Calculated properties

- cesium chromium vanadium chloride (CsCrVCl₆) (P312, #149): r2SCAN+U+rVV10 net magnetization 0.67 μB/atom
- intermetallic Zr₄CuAl₂ (I4mm, #107): r²SCAN abs. cross section per particle volume (small sphere in water, 400–700 nm) 16 μm²/μm³, abs. cross section per particle volume (small sphere in water, 700–1350 nm) 4.6 μm²/μm³
- AlTaVO6 (P42nm): r2SCAN+U atomic volume 10.1 Å³/atom
- silver nickel rhodium fluoride (AgNiRhF₆) (P4₂nm, #102): r2SCAN+U in-plane electron effective mass m*ab 13 m_0, electron m* (∥ c) 19 m_0
- nickel zinc silicide (Ni₄Zn₃Si) (P4/mmm, #123): r²SCAN ρ × λ (worst axis) 11.0 ×10⁻¹⁶ Ω m²
- La₄SnAsTe₂ (P2/m, #10): r2SCAN+rVV10 average Bader volume per La atom 24.5 Å3, average Bader volume per Sn atom 43.2 Å3, average Bader volume per As atom 37.6 Å3, average Bader volume per Te atom 43.6 Å3
- cesium manganese americium selenide (CsMnAmSe₃) (Cmcm, #63): HSE06 calculated Eg 1.48 eV
- KTaSi₃O₉ (P6̄c2, #188): r²SCAN CBM effective mass 3.50 m_0